Computed values

r2SCAN run on MgZn2-type Fe2Hf, substitutional niobium impurity at the hafnium site (Nb_{Hf}), on 1 of 12 sublattice sites (remark: doubtful: it includes the strain energy of another functional's geometry) finished: substitution energy = 0.78 eV